DFT results

* near-interfacial V_O defect with one H atom added, a-SiO₂ on a-InGaZnO₄, 6.3 Å from interface 2 on the amorphous InGaZnO₄ side: DFT (r2SCAN) (remark: one site in one model; an unsure charge correction; a lower structure may be missing; the passivant doesn't stay bonded at the defect; not checked against measurements) passivation energy with respect to molecular H₂ for EF at midgap of amorphous InGaZnO₄ (exothermic < 0) -1.40 eV
* gaseous C2H5Br, name: bromoethane: ωB97M-V//ωB97X-D3(BJ) energy of the relaxed cation relative to the cation at the neutral geometry -0.05 eV
* free-standing HfO₂ slab (parent phase: monoclinic P21/c, orientation: (010), cation layers: 8), pristine surface: PBEsol on r²SCAN+rVV10 geometries (remark: not checked against measurements) specific surface energy (mean of both faces) 1.50 J/m², total energy relative to the bulk m-phase (P21/c) 307.8 meV per cation, magnitude of the vacuum-level offset between the two faces 0.00 eV
* gaseous SeOCl2, name: dichlorooxoselenium: r²SCAN-D4//ωB97X-D3(BJ) (remark: this method's mean absolute error is over its lab check's limit) electron affinity E(optimized neutral) − E(optimized anion) 2.90 eV